First-principles data

| Formula | Space group | Theory | C–H nearest-neighbor distance [Å] | C–O nearest-neighbor distance [Å] | C–N nearest-neighbor distance [Å] | First-neighbor distance r(C–C) [Å] | B–F nearest-neighbor distance [Å] |
|---|---|---|---|---|---|---|---|
| C₁₄H₁₂B₂F₈N₂O₂ | P2₁/c, No. 14 | r2SCAN+rVV10 | 1.08 | 1.22 | 1.34 | 1.38 | 1.40 |